We ran DFT-PBEsol on ordered GeTe0.25S0.75 (space group R3m) (remark: doubtful: the cell and its end members may not have kept one structure) and found that its energy of mixing from GeTe and GeS in the R3m structure is 56.32 meV/atom.